Simulation summary

| Compound | Symmetry | System | Functional | Remark | Result | observed |
|---|---|---|---|---|---|---|
| HfO2 | Pca21 | -1% uniaxial strain along [010] | DFT-r2SCAN | - | lattice parameter along the a axis 5.239 Å; unit cell dimension b 4.958 Å; cell length c 5.049 Å; ρ_calc 10.66 g/cm3; mean nearest-neighbour distance 2.047 Å; minimum first-shell distance around Hf 2.018 Å | unstrained HfO2 (tetragonal, P42/nmc): density = 10010 kg/m³, or 10.01 g/cm³ |
| RbPBr6 | C2/m | - | MS1 | - | volume per atom 37.0 Å³/atom | - |
| RbLiZnSe2 | I-4m2 | - | SCAN0 | - | theoretical bandgap energy 3.90 eV | - |
| LiIO3 | P63 | +1.6% biaxial strain parallel to (0001) | DFT-r2SCAN | without LO-TO splitting | highest Γ-point phonon frequency 812 cm^-1 | unstrained LiIO3 (P63): highest zone-centre phonon = 848 cm⁻¹ (single crystal, E1 polar mode, Raman) |